DFT results

CoFe$_{4}$NiPd$_{2}$ (No. 139), -1.2% biaxial strain in the (001) plane / DFT-LDA / strain energy: 2.752 meV atom⁻¹ / average in-plane stress (σ$_{xx}$ + σ$_{yy}$)/2 (tensile > 0): -3.110 GPa